First-principles data

hexagonal PbS (P63/mmc)
functional: DFT-PBEsol
energy relative to the rocksalt structure: 64.27 meV/atom

LiI (P63/mmc)
functional: PET-OMAD-S (machine-learned potential)
energy relative to the rocksalt structure: 0.45 meV/atom

zincblende MgSe (F-43m)
functional: MACE-MPA-0 (machine-learned potential)
energy relative to the rocksalt structure: -17.84 meV/atom